Within hybrid DFT (HSE06), Cs2RbSn2F7 (space group C2/m, no. 12) is found to have a calculated lowest direct bandgap of 4.43 eV, a calculated band gap in the presence of spin-orbit coupling of 4.24 eV and a calculated minimum vertical band gap in the presence of SOC of 4.40 eV.
Within DFT (r2SCAN), TiFeIrGe (space group F-43m, no. 216) is found to have a calculated band gap in the presence of spin-orbit coupling of 0.00 eV.
Within DFT (r2SCAN), Ti2IrIn (space group P4/mmm, no. 123) is found to have a magnitude of the spin contribution to the titanium magnetic moment in the presence of SOC of 0.56 μ_B.
PdGaSn (space group Pnma) was studied in DFT (r2SCAN), where its Pd 4d orbital occupancy per atom equals 9.3, its mean energy of the filled palladium 4d states measured from the Fermi level equals -3.47 eV, its Ga 4s orbital occupancy per atom equals 1.3, its mean energy of the filled gallium 4s states measured from the Fermi level equals -5.93 eV, its Ga 4p orbital occupancy per atom equals 1.9 and its mean energy of the filled gallium 4p states measured from the Fermi level equals -3.68 eV.